Simulation summary

Q: What does OFR2 give for AuGaHf$_{4}$N$_{2}$ (P$\bar{6}$m2, No. 187)?
A: The DOS within ~0.2 eV of E$_{F}$ is 0.337 states/eV per atom.

Task: estimate the BLYP result for Au$_{2}$Nb$_{3}$ (I4/mmm, No. 139) (+3% uniaxial deformation along [100]).
Answer: DOS within ~0.2 eV of E$_{F}$ 0.745 states/eV per atom, ΔE vs. the undeformed cell 6.118 meV per atom and uniaxial stress σ (positive in tension) 3.426 GPa

Q: What does HSE06 give for NiPdV$_{4}$ (Cmmm, No. 65) ((001) in-plane biaxial strain of -1.5%)?
A: The DOS within ~0.2 eV of E$_{F}$ is 0.686 states/eV per atom, the ΔE vs. the undeformed cell is 3.612 meV per atom and the avg. in-plane stress (+ = tension) is -2.348 GPa.

Task: estimate the r2SCAN result for C$_{2}$GaHf$_{4}$Se (P$\bar{6}$m2, No. 187).
Answer: DOS within ~0.2 eV of E$_{F}$ 0.196 states/eV per atom

Q: What does HISS give for CGe$_{8}$Pb (R3m, No. 160) (remark: doubtful)?
A: The DOS within ~0.2 eV of E$_{F}$ is 0.081 states/eV per atom.

Q: What does SCAN give for Al$_{5}$IrTi (P4/mmm, No. 123)?
A: The DOS within ~0.2 eV of E$_{F}$ is 0.416 states/eV per atom.

Task: estimate the rev-vdW-DF2 result for AgFeO$_{6}$Sr$_{2}$ (R$\bar{3}$, No. 148).
Answer: DOS within ~0.2 eV of E$_{F}$ 0.382 states/eV per atom, spin polarisation in the vicinity of the Fermi level -12.28 % and largest on-site spin moment 2.412 μ_B

Task: estimate the PBEsol result for Hf$_{4}$Mg$_{3}$Zr$_{2}$ (P$\bar{1}$, No. 2) (under 3 GPa).
Answer: DOS within ~0.2 eV of E$_{F}$ 0.602 states/eV per atom

Task: estimate the LDA+SOC result for MgTi2Pd3 (P4/mmm).
Answer: DOS within ~0.2 eV of E$_{F}$ 1.018 states/eV per atom

Task: estimate the r²SCAN+rVV10 result for CuZn$_{5}$ (R32, No. 155).
Answer: DOS within ~0.2 eV of E$_{F}$ 0.153 states/eV per atom

Q: What does r²SCAN+SOC give for CaIr$_{2}$Ti$_{2}$ (I4/mmm, No. 139) (under 2.5 GPa)?
A: The DOS within ~0.2 eV of E$_{F}$ is 0.670 states/eV per atom.

Task: estimate the r2SCAN result for B$_{3}$In$_{2}$P$_{2}$Sb$_{3}$ (Imm2, No. 44) (remark: doubtful).
Answer: DOS within ~0.2 eV of E$_{F}$ 0.152 states/eV per atom

Task: estimate the vdW-DF3-opt2 result for Ni$_{5}$Zr (Cmmm, No. 65).
Answer: DOS within ~0.2 eV of E$_{F}$ 0.994 states/eV per atom

Q: What does vdW-DF-cx give for MgTlO6Br (P312)?
A: The DOS within ~0.2 eV of E$_{F}$ is 0.538 states/eV per atom.

Task: estimate the HSE06 result for CoRhTa (P6$_{3}$/mmc, No. 194) (+3% biaxial (0001) strain at constant perpendicular cell length).
Answer: DOS within ~0.2 eV of E$_{F}$ 0.736 states/eV per atom, ΔE vs. the undeformed cell 48.71 meV per atom and avg. in-plane stress (+ = tension) 17.82 GPa

Q: What does PBEsol give for MnTi$_{3}$ (Immm, No. 71)?
A: The DOS within ~0.2 eV of E$_{F}$ is 0.940 states/eV per atom and the average Fermi velocity is 2.720 10⁵ m/s.

Task: estimate the LDA result for Pd2CuIn (P4/mmm).
Answer: DOS within ~0.2 eV of E$_{F}$ 0.217 states/eV per atom and average Fermi velocity 6.679 10⁵ m/s

Task: estimate the HSE06 result for AgAl3 (Cmcm).
Answer: DOS within ~0.2 eV of E$_{F}$ 0.315 states/eV per atom

Task: estimate the r2SCAN result for GaInMgSc (Pmmm, No. 47).
Answer: DOS within ~0.2 eV of E$_{F}$ 0.295 states/eV per atom, average Fermi velocity 7.994 10⁵ m/s, orientationally averaged unscreened plasma frequency 5.210 eV and ρ × λ (directional average) 15.85 10⁻¹⁶ Ω m²

Q: What does BLYP give for NbO$_{6}$Sr$_{2}$Ti (I4/m, No. 87) (+1% uniaxial deformation along [110])?
A: The DOS within ~0.2 eV of E$_{F}$ is 0.225 states/eV per atom.

Task: estimate the revTPSS result for Cu$_{7}$In (Fm$\bar{3}$m, No. 225) (at the lattice parameters of Pt$_{7}$In).
Answer: DOS within ~0.2 eV of E$_{F}$ 0.259 states/eV per atom

Q: What does r²SCAN+SOC give for WC-type tungsten mononitride (+2% biaxial (10$\bar{1}$0) strain at constant perpendicular cell length)?
A: The DOS within ~0.2 eV of E$_{F}$ is 0.548 states/eV per atom and the average Fermi velocity is 6.461 10⁵ m/s.

Task: estimate the AM05 result for TiRuCN (Pmm2).
Answer: DOS within ~0.2 eV of E$_{F}$ 0.566 states/eV per atom and average Fermi velocity 2.241 10⁵ m/s

Q: What does r2SCAN give for CrMo$_{3}$ (Immm, No. 71) ((001) in-plane biaxial strain of +2%)?
A: The DOS within ~0.2 eV of E$_{F}$ is 0.635 states/eV per atom, the average Fermi velocity is 6.241 10⁵ m/s, the ΔE vs. the undeformed cell is 14.49 meV per atom and the avg. in-plane stress (+ = tension) is 7.658 GPa.